Computed values

formula & case & functional & remark & energy relative to the polar orthorhombic Pca2_1 film [meV per formula unit] \\
\hline
antipolar Pbca phase of Hf₀.₅Zr₀.₅O₂ with Ca substituted on 3.12% of the cation sites and 1.56% of the O sites vacant for charge compensation & in-plane lattice fixed to the polar phase's (111) plane at -1% biaxial strain, most stable orientation of this phase, one Zr₁₆Hf₁₅CaO₆₃ special quasirandom structure & LDA & not checked against measurements & -16.5 \\
titanium-doped Hf₀.₅Zr₀.₅O₂ in the polar Pca2_1 phase, Ti on 6.25% of cation sites & in-plane lattice fixed to the polar phase's (001) plane at -3% biaxial strain, most stable orientation of this phase, one Hf₁₅Zr₁₅Ti₂O₆₄ special quasirandom structure & r2SCAN & not checked against measurements & -56.5 \\
antipolar Pbca phase of HfO₂ with Mg substituted on 3.12% of the cation sites and 1.56% of the O sites vacant for charge compensation & in-plane lattice fixed to the polar phase's (111) plane at -3% biaxial strain, most stable orientation of this phase, one Hf₃₁MgO₆₃ special quasirandom structure & r2SCAN & not checked against measurements & -23.4 \\
Ge-substituted Pbca ZrO₂ (antipolar orthorhombic), Ge/(all cations) = 6.25% & in-plane lattice fixed to the polar phase's (001) plane at +1% biaxial strain, most stable orientation of this phase, one Zr₃₀Ge₂O₆₄ special quasirandom structure & HSE06 on r2SCAN+rVV10 geometries & not checked against measurements & 46.4 \\
tetragonal (P42/nmc) phase of ZrO₂ doped with Ca on 3.12% of cation sites, with 1.56% of the O sites vacant for charge compensation & in-plane lattice fixed to the polar phase's (001) plane at 0% biaxial strain, most stable orientation of this phase, one Zr₃₁CaO₆₃ special quasirandom structure & HSE06 on r2SCAN+rVV10 geometries & the same calculation in r2SCAN+rVV10 missed its lab check & 26.7 \\
antipolar orthorhombic (Pbca) Hf0.5Zr0.5O2 with Al on 6.25% of the cation sites and compensating vacancies on 1.56% of the O sites & clamped to the polar phase's (001) plane at -1% biaxial strain, in its own lowest orientation, one quasi-random Hf15Zr15Al2O63 cell & r2SCAN+rVV10 & not checked against measurements & -7.3 \\
Pbcn-phase HfO₂ with Sr substituting 3.12% of the cations, compensated by O vacancies at 1.56% of O sites & in-plane lattice fixed to the polar phase's (001) plane at -2% biaxial strain, most stable orientation of this phase, one Hf₃₁SrO₆₃ special quasirandom structure & HSE06 on r2SCAN+rVV10 geometries & not checked against measurements & -20.7 \\
ZrO₂:Gd (Pca2₁, 6.25% cation-site substitution, 1.56% of O sites vacant for charge balance) & in-plane lattice fixed to the polar phase's (111) plane at -1% biaxial strain, most stable orientation of this phase, one Zr₃₀Gd₂O₆₃ special quasirandom structure & HSE06 on r2SCAN+rVV10 geometries & not checked against measurements & -0.7 \\